HSE06 on r2SCAN geometries run on cubic silicon (Si) (Fd-3m), interstitial Ge in the core of the full 60° dislocation, Burgers vector 1/2⟨110⟩, line along ⟨110⟩, glide plane (111), core structure: glide set, with a 5/7 ring and its core atoms paired along the line, one defect per 15.4 Å of line (remark: not checked against measurements) finished: ground-state charge of the core-segregated defect with EF at the middle of the band gap = 0.00 e, lowest-formation-energy charge state in the bulk crystal, EF at midgap = 2 e, Fermi level above the bulk VBM at which the defect in the bulk changes between charge states +2 and 0 = 0.63 eV
HSE06 on r2SCAN geometries run on hexagonal silicon carbide (SiC) (P63mc), F_i at the C-terminated core of the 30° Shockley partial of a basal-plane dislocation, 4H polytype, Burgers vector 1/3⟨1-100⟩, line along ⟨11-20⟩, glide plane (0001), core structure: glide set, with its core atoms paired along the line, one defect per 12.3 Å of line (remark: not checked against measurements) finished: ground-state charge of the core-segregated defect with EF at the middle of the band gap = -1 e, lowest-formation-energy charge state in the bulk crystal, EF at midgap = -1 e, charge transition level ε(+1/0) at the dislocation core, relative to the bulk VBM = 0.82 eV, charge transition level ε(0/-1) at the dislocation core, relative to the bulk VBM = 0.85 eV, Fermi level above the bulk VBM at which the defect in the bulk changes between charge states +1 and -1 = 0.96 eV